Computed values

K₂Ni₃Se₄(010) in Fddd, orthorhombic, slab thickness = 10.4 Å by HSE06 → work function 4.20 eV